Calculated properties

gas-phase ligand-exchange reaction SiCl₄ + Al(CH₃)₃ → SiCl₃CH₃ + Al(CH₃)₂Cl by transition-state theory with Eckart tunneling on PW6B95-D3(BJ)//ωB97X-D3(BJ) (remark: not checked against measurements) => base-10 logarithm of the limiting high-pressure rate constant k∞ in cm³ molecule⁻¹ s⁻¹ at 100 °C -24.7, base-10 logarithm of the limiting high-pressure rate constant k∞ in cm³ molecule⁻¹ s⁻¹ at 200 °C -22.7, base-10 logarithm of the limiting high-pressure rate constant k∞ in cm³ molecule⁻¹ s⁻¹ at 300 °C -21.3, base-10 logarithm of the limiting high-pressure rate constant k∞ in cm³ molecule⁻¹ s⁻¹ at 400 °C -20.3
oxidative addition reaction PtCl₂(CO) + H₂ → PtH₂Cl₂(CO) in the gas phase by transition-state theory with Eckart tunneling on ωB97M-V//ωB97X-D3(BJ) (remark: this method missed its lab check on rates; overstated, as the saddle lies below the reactants; may be far slower at low pressure) => base-10 logarithm of the limiting high-pressure rate constant k∞ in cm³ molecule⁻¹ s⁻¹ at 100 °C -10.2, base-10 logarithm of the limiting high-pressure rate constant k∞ in cm³ molecule⁻¹ s⁻¹ at 200 °C -10.4, base-10 logarithm of the limiting high-pressure rate constant k∞ in cm³ molecule⁻¹ s⁻¹ at 300 °C -10.6, base-10 logarithm of the limiting high-pressure rate constant k∞ in cm³ molecule⁻¹ s⁻¹ at 400 °C -10.7
gas-phase ligand-exchange reaction GeCl₄ + BH₃ → GeHCl₃ + BH₂Cl by transition-state theory with Eckart tunneling on ωB97M-V//ωB97X-D3(BJ) (remark: not checked against measurements) => base-10 logarithm of the limiting high-pressure rate constant k∞ in cm³ molecule⁻¹ s⁻¹ at 100 °C -19.8, base-10 logarithm of the limiting high-pressure rate constant k∞ in cm³ molecule⁻¹ s⁻¹ at 200 °C -18.3, base-10 logarithm of the limiting high-pressure rate constant k∞ in cm³ molecule⁻¹ s⁻¹ at 300 °C -17.3, base-10 logarithm of the limiting high-pressure rate constant k∞ in cm³ molecule⁻¹ s⁻¹ at 400 °C -16.6
the gas-phase ligand exchange WF6 + AlH(CH3)2 → WHF5 + Al(CH3)2F by transition-state theory with Eckart tunneling on PBE0-D3(BJ)//ωB97X-D3(BJ) (remark: not checked against measurements; overstated, as the saddle lies below the reactants) => base-10 logarithm of the limiting high-pressure rate constant k∞ in cm³ molecule⁻¹ s⁻¹ at 100 °C -14.6, base-10 logarithm of the limiting high-pressure rate constant k∞ in cm³ molecule⁻¹ s⁻¹ at 200 °C -14.4, base-10 logarithm of the limiting high-pressure rate constant k∞ in cm³ molecule⁻¹ s⁻¹ at 300 °C -14.3, base-10 logarithm of the limiting high-pressure rate constant k∞ in cm³ molecule⁻¹ s⁻¹ at 400 °C -14.2
gas-phase reaction Hf(N(CH3)2)4 + cyclo[CH2SiH2CH2SiH2] → Hf(CH2SiH2CH2SiH2N(CH3)2)(N(CH3)2)3, second reactant: a molecular model of a carbosilane ring of two Si; surface modeled: a low-k organosilicate by transition-state theory with Eckart tunneling on ωB97M-V//ωB97X-D3(BJ) (remark: not checked against measurements; another of the model's groups binds in the highest saddle, which may lie too low) => base-10 logarithm of the limiting high-pressure rate constant k∞ in cm³ molecule⁻¹ s⁻¹ at 100 °C -21.0, base-10 logarithm of the limiting high-pressure rate constant k∞ in cm³ molecule⁻¹ s⁻¹ at 200 °C -20.2, base-10 logarithm of the limiting high-pressure rate constant k∞ in cm³ molecule⁻¹ s⁻¹ at 300 °C -19.5, base-10 logarithm of the limiting high-pressure rate constant k∞ in cm³ molecule⁻¹ s⁻¹ at 400 °C -19.1
gas-phase reaction Hf(CH3)2Cp2 + Si(OH)(OSiH3)3 → Hf(OSi(OSiH3)3)(CH3)2Cp + CpH, second reactant: a molecular model of a lone silanol; surface modeled: silica by transition-state theory with Eckart tunneling on PBE0-D3(BJ)//ωB97X-D3(BJ) (remark: not checked against measurements; part of the path wasn't followed, so the barrier may be higher) => base-10 logarithm of the limiting high-pressure rate constant k∞ in cm³ molecule⁻¹ s⁻¹ at 100 °C -24.2, base-10 logarithm of the limiting high-pressure rate constant k∞ in cm³ molecule⁻¹ s⁻¹ at 200 °C -22.9, base-10 logarithm of the limiting high-pressure rate constant k∞ in cm³ molecule⁻¹ s⁻¹ at 300 °C -22.0, base-10 logarithm of the limiting high-pressure rate constant k∞ in cm³ molecule⁻¹ s⁻¹ at 400 °C -21.3
gas-phase oxygen transfer MoO2(acac)2 + CO → MoO(acac)2 + CO2, acac: acetylacetonate by transition-state theory with Eckart tunneling on PBE0-D3(BJ)//ωB97X-D3(BJ) (remark: the same calculation in ωB97M-V missed its lab check on rates; spin-contaminated) => base-10 logarithm of the limiting high-pressure rate constant k∞ in cm³ molecule⁻¹ s⁻¹ at 100 °C -27.9, base-10 logarithm of the limiting high-pressure rate constant k∞ in cm³ molecule⁻¹ s⁻¹ at 200 °C -24.9, base-10 logarithm of the limiting high-pressure rate constant k∞ in cm³ molecule⁻¹ s⁻¹ at 300 °C -22.9, base-10 logarithm of the limiting high-pressure rate constant k∞ in cm³ molecule⁻¹ s⁻¹ at 400 °C -21.5
reaction of B(CH₃)₃ with HCOOH to form B(CH₃)₂(OCHO) and CH₄ in the gas phase by transition-state theory with Eckart tunneling on r2SCAN-D4//ωB97X-D3(BJ) (remark: the same calculation in ωB97M-V missed its lab check on rates) => base-10 logarithm of the limiting high-pressure rate constant k∞ in cm³ molecule⁻¹ s⁻¹ at 100 °C -18.4, base-10 logarithm of the limiting high-pressure rate constant k∞ in cm³ molecule⁻¹ s⁻¹ at 200 °C -17.8, base-10 logarithm of the limiting high-pressure rate constant k∞ in cm³ molecule⁻¹ s⁻¹ at 300 °C -17.3, base-10 logarithm of the limiting high-pressure rate constant k∞ in cm³ molecule⁻¹ s⁻¹ at 400 °C -16.9